Calculated properties

At the PBEsol level, Ag2CO3 (P2_1/m, no. 11) (biaxially strained by +1.5% in the (100) plane) shows a longest Ag–X distance (X = first-shell neighbor) of 2.429 Å and an out-of-plane strain ε⊥ for the (100) orientation of -1.575 %.
According to PBEsol, CoAgCu (Imm2) (at 6 GPa) has a longest Ag–X distance (X = first-shell neighbor) of 2.624 Å and a volume change of -3.485 %.